CrB-type YGe by PBEsol (remark: without LO-TO splitting) => highest Γ-point phonon frequency 212 cm^-1